Simulation summary

Within RPBE, Ga5AlN6 (gallium aluminum nitride) (Cm, no. 8) ((100) plane strained biaxially by +1.5%) is found to have a directionally averaged hole effective mass (harmonic mean) of 0.434 m_e, an energy difference ΔE with respect to the unstrained lattice of 5.555 meV/atom and a mean in-plane stress σ∥ (positive = tensile) of 4.896 GPa.
Mn1 O2 Pr1 S1 (P4/mmm, no. 123) was studied in PBE, where its ρ equals 5.965 g/cm3, its average distance from each atom to its closest neighbor equals 2.213 Å, its lattice constant a equals 3.975 Å, its lattice constant c equals 4.578 Å and its avg. NN distance at the Mn site (4 neighbors) equals 1.988 Å.
Within r²SCAN+D3(BJ), 3R-WS2 (R3m) (+2% uniaxial strain along [0001], other dimensions held) is found to have an effective mass of electrons of 0.57 m_e.
Within PBEsol, Na3Li3CdBr8 (C2/m) (remark: doubtful) is found to have a directionally averaged hole effective mass (harmonic mean) of 1.465 m_e.